DFT results

Compound  System  Theory  Result
gaseous RhH3(CO)3  -  ωB97X-D3(BJ)  permanent electric dipole moment (μ) 1.70 D
gaseous IrH(acac)I(CO)2  acac: acetylacetonate  ωB97X-D3(BJ)  permanent electric dipole moment (μ) 4.42 D
free pair of neutral neon and xenon atoms  positive sign corresponds to δ+ on Xe, lowest electronic state obtained  scalar-relativistic r2SCAN  μ(R = 1.8 Å) -2.26 D; μ(R = 2 Å) -1.56 D; μ(R = 2.2 Å) -1.01 D; μ(R = 2.4 Å) -0.64 D; μ(R = 2.6 Å) -0.40 D; μ(R = 2.8 Å) -0.24 D
gaseous Ga(C8H20N3)H2 (C8H20N3 has SMILES CN(C)CC[N-]CCN(C)C)  from the crystal with space group Pbcn, 4 formula units per primitive cell  rev-vdW-DF2  net dipole moment 0.43 D; average Ga–N bond length 2.178 Å